DFT results

Ca1 Mg1 [Cmmm, no. 65]
functional: SCAN+rVV10
remark: doubtful: the cell and its end members may not have kept one structure
enthalpy of mixing ΔH$_{mix}$ with respect to pure P63/mmc magnesium and P63/mmc calcium: -79.13 meV/atom